Computed values

We ran HSE06 on Sc₂AgAuAl₂ in P3 and found that its atomic volume is 19 Å³ per atom.

We ran PBEsol on Na₄MoN₂SO in P1 and found that its average electron effective mass is 1.24 m_e.

When Sc3AlAs4S16 in I-4 is calculated with HSE06, the m_h* (harmonic average over directions) is 2.234 m_e.

When LaNiSnSi in Cmcm is calculated with r2SCAN, the a is 4.305 Å, the b is 17.78 Å, the cell parameter along the c axis is 4.344 Å, the density is 6.881 g/cc, the mean nearest-neighbour distance is 2.613 Å and the shortest interatomic distance d_min is 2.372 Å.

We ran PBEsol on the (11-20) surface plane of ordered Ba₂Si₀.₅Ge₀.₅ in R-3m (13.9 Å thin film) and found that its electron work function is 2.5 eV.

When ordered Pt₂Ge₀.₂Si₀.₈ in C2/m is calculated with r2SCAN, the a is 20.65 Å, the b is 5.591 Å, the cell parameter along the c axis is 4.104 Å, the density is 15.08 g/cc, the mean nearest-neighbour distance is 2.457 Å and the lattice angle β of the conventional cell is 97.14 °.

We ran PBEsol on neutral Moᵢ in CaMo₆Te₆ in P-6 (26-atom simulation cell, with respect to the elemental phases) (remark: doubtful) and found that its defect formation enthalpy ΔH_f is 3.7 eV.

When BaSrLa2Co4O10 in I4/mmm is calculated with PBEsol, the density of states N(E) averaged over approximately E_F ± 0.4 eV is 0.756 states/eV per atom, the spin polarization near the Fermi level is -53.86 % and the highest spin magnetic moment among all atomic sites is 1.427 μB.

We ran r2SCAN on CoPt₂ in I4/mmm and found that its a is 2.715 Å and its cell parameter along the c axis is 11.42 Å.

When the (110) surface plane of cesium hexachloroselenate in Fm-3m (10.9 Å thin film) is calculated with PBEsol, the conduction band minimum below the vacuum level is 4.1 eV.

When neutral Vac_Sr in Sr₂FeAs₂O₆ in C2/m (33 atoms per supercell) is calculated with PBEsol+DMFT, the maximum long-time d-shell magnetic moment in the paramagnetic phase is 4.755 μB and the maximum equal-time d-shell moment is 4.779 μB.

When In6Al2Sb3P3As2 in Cm is calculated with PET-OMAD-S+D3(BJ) (machine-learned potential), the E_f is -0.1 eV atom⁻¹.